Computed values

| Compound | Symmetry | Method | Remark | Result |
|---|---|---|---|---|
| La2Na2SbCl5 | I4/mmm | r2SCAN+D3(BJ) | - | volume 33.7 Å³ per atom |
| In2Ga3Sb5 | Cm | PET-OMat-S (machine-learned potential) | without LO-TO splitting | highest zone-center phonon frequency 200 cm⁻¹ |